Simulation summary

With r2SCAN on r2SCAN+rVV10 geometries, we obtain for 2H-MoTe2 (P63/mmc) with Br on 2.08% of the Te sites (5.4×10²⁰ cm⁻³) (bulk layered crystal, periodic array of neutral dopants, at the undoped r2SCAN+rVV10 lattice, site symmetry m, no spin-orbit coupling) (remark: not checked against measurements; another form is close in energy, and other methods may prefer it) a Br-projected weight of the conduction-band edge of 0.8 % and a CBM spin splitting (minority − majority) of 0.028 eV.